Calculated properties

NaKNbSe2 (space group P3m1, trigonal)
functional: DFT-PBE
density of electronic states g(E) within roughly 0.2 eV on either side of the Fermi level: 0.522 states/eV per atom

CuScO2 (space group P3m1, trigonal), at a pressure of 4 GPa
functional: DFT-r2SCAN
density of electronic states g(E) within roughly 0.2 eV on either side of the Fermi level: 0.203 states/eV per atom
mean magnitude of the group velocity on the Fermi surface: 2.054 10⁵ m/s